GGA-PBE run on ZrCu2Zn (#225) finished: density = 7.83 g/cm³, energy above competing phases = -22 meV/atom, cohesive energy = 3.82 eV/atom, states at Fermi level = 0.34 per eV per atom
r²SCAN run on ThIrGe2 (Immm) finished: volume = 20.0 Å³ per atom
r²SCAN+D4 run on MoS3Cl (#5), (100) slab finished: surface energy = 0.32 J/m²
r²SCAN+rVV10 run on LaAu3O6 (#166) finished: density = 8.62 g/cm³, energy above competing phases = 124 meV/atom, cohesive energy = 4.30 eV/atom
GGA-PBE run on β-ZrSi (#63), (111) slab finished: work function = 4.10 eV
VASP (PBEsol) run on diamond (C), doped with 10^19.3 cm⁻³ B, grown at 1700 °C finished: log10 of the holes per cm³ = 18.13, acceptor level = 0.253 eV, log10 of the solubility per cm³ = 20.32, supersaturation = -0.873 eV
HSE run on rhombohedral BaTiO3 finished: calculated band gap = 3.96 eV [observed: BaTiO3 (tetragonal, P4mm): band gap = 3.3 eV]
r²SCAN run on Na2Ba2Ta3O10 (#139), (001) slab, alternative termination finished: surface energy = 1.26 J/m²